alpha-cristobalite SiO$_{2}$ (101) surface carrying 4.9 × 10¹⁴ single silanols/cm², band of the bend of OH bonded to Si (mixed with the Si-O stretch of OH bonded to Si; motion of the slab's own bonds; the 3rd highest in wavenumber of 3 such; one mode per cell) at the reacting site after the step Ta-O-H* + HfCl4 → Ta-O-HfCl3* + HCl (earlier: TaCl5 binds at O-H and loses Cl as HCl, then H2O replaces the grafted group's Cl with OH, releasing HCl (four times)), 1.6 nm² surface cell
functional: rev-vdW-DF2
remark: such values missed their lab check in r2SCAN+rVV10; the product may have lower forms
harmonic wavenumber: 852 1/cm